Computed values

Si(100)-(2×1) passivated with one Cl per dimer atom (two per dimer), etch step (*Ge)2SiCl2 + Cl2(g) → (*Ge)SiCl3 + *GeCl (Cl2 breaking the Si-Ge back bond; once the site has reacted with 1 Cl2; Ge in place of two of the site's Si neighbours), 1.18 nm² cell by transition-state theory on HSE06-D3(BJ)//r²SCAN+rVV10 (remark: r2SCAN+rVV10 missed its lab check on barriers; a lower path may exist; includes the strain of a crowded layer) → log10 of the reaction rate per free site (s⁻¹) from the gas at 1 Torr and 25 °C -5.3, log10 of the reaction rate per free site (s⁻¹) from the gas at 1 Torr and 250 °C -2.0, log10 of the reaction rate per free site (s⁻¹) from the gas at 1 Torr and 600 °C -0.1, log10 of the unimolecular rate constant in s⁻¹ at 25 °C, adsorbed state to transition state 1.3, log10 of the unimolecular rate constant in s⁻¹ at 250 °C, adsorbed state to transition state 5.6
α-cristobalite SiO₂(101) surface with a single-silanol density of 4.9 nm⁻², reaction O-HfCl(OH)2* + H2O → O-Hf(OH)3* + HCl (co-reactant's ligand exchange; following O-H* + HfCl4 → O-HfCl3* + HCl and then O-HfCl3* + H2O → O-HfCl2(OH)* + HCl and then O-HfCl2(OH)* + H2O → O-HfCl(OH)2* + HCl; the grafted Hf is bonded to one O and one OH of the surface), 1.63 nm² cell by transition-state theory on ωB97M-V//r²SCAN+rVV10 (remark: r2SCAN+rVV10 missed its lab check on barriers; the products lie above the transition state; the saddle may be that of another motion) → log10 of the reaction rate per free site in s⁻¹ from the gas at 1 Torr and 100 °C 1.0, log10 of the reaction rate per free site in s⁻¹ from the gas at 1 Torr and 200 °C 1.3, log10 of the reaction rate per free site in s⁻¹ from the gas at 1 Torr and 300 °C 1.6, log10 of the reaction rate per free site in s⁻¹ from the gas at 1 Torr and 400 °C 1.8, log10 of the rate coefficient in s⁻¹ for crossing the barrier out of the adsorbed state at 100 °C 1.5, log10 of the rate coefficient in s⁻¹ for crossing the barrier out of the adsorbed state at 200 °C 3.8